First-principles data

Within r2SCAN, a substitutional silicon impurity at the phosphorus site in LaPS [Pnma] (6.25% Si) is found to have a net spin moment of the cell of 1 μB and a largest spin moment on one atom of 0.164 μB. Within PBEsol+DMFT, a (110) thin film of MnCo2Al (about 10 Å thick, with Si for the outermost Al) is found to have a largest lasting moment of a d shell in the paramagnet of 3.668 μB and a largest instantaneous moment of a d shell of 3.802 μB. A neutral vacant iridium site in SrCa2Ir [Cmcm] (24-atom cell) was studied in LDA, where its density of states within about 0.4 eV of the Fermi level equals 0.569 states/eV per atom. Within r2SCAN+rVV10, the (10-11) surface of Ti4Ir2Co [R-3m] (10.9 Å film) (remark: doubtful: the run may have ended in a false, metastable or unconverged electronic or spin state) is found to have a surface energy of 2.6 J/m². A substitutional tungsten impurity at the titanium site in Ti3Ir2Sn3 [P-62m] (1 in 9) was studied in r2SCAN, where its substitution energy equals 2.2 eV. Within r2SCAN+rVV10, Co5IrPd6 [Cm] (close pair) (remark: doubtful) is found to have a net spin moment of the cell of 25.71 μB. Neutral antisite palladium on the germanium sublattice (next to 4 Pd and 5 Pt) in PdPt3Ge2 [Pmc2_1] (24-atom cell, from the pure elements) was studied in PBEsol, where its defect formation energy equals 2.2 eV. A substitutional tin impurity at the germanium site in Cu2Sb-type MnAlGe [P4/nmm] (1 in 8) was studied in PBEsol+DMFT, where its largest lasting moment of a d shell in the paramagnet equals 2.198 μB and its largest instantaneous moment of a d shell equals 2.740 μB. Within PBEsol, MnSn4Te5 [I4] (remark: not the ground state) is found to have a largest spin moment on one atom of 4.322 μB. Within PBEsol, In4SeS [C2/m] is found to have an energy of formation of -0.3 eV per atom. Within MACE-MPA-0 (machine-learned potential), a substitutional phosphorus impurity at the arsenic site (site 1 of 3) in Ca2MnNi3As4 [C222] (1 in 12) is found to have a substitution energy of -0.3 eV. Within PBEsol, IrNiSi [P4/nmm] is found to have a lowest optical phonon at the zone centre (negative if imaginary) of 83.16 cm⁻¹. Within MS1, a (100) thin film of La2Rh2Bi (about 8 Å thick (on the ordered crystal's own axes), with Nd for the outermost La) is found to have a net moment of 0.6 μB per atom. Within SevenNet-0 (machine-learned potential), the (111) surface of L12 CrPt3 [Pm-3m] (8.9 Å film) is found to have a surface energy of 1.3 J/m². Within r2SCAN, the (100) surface of ZrNi2In5 [I4/mmm] (10.8 Å film) is found to have a work function of 4.3 eV. Pd2AgSn2 [P-3m1] was studied in MS-B86bl (remark: doubtful: it includes the strain energy of another functional's geometry), where its energy of formation equals -0.4 eV per atom.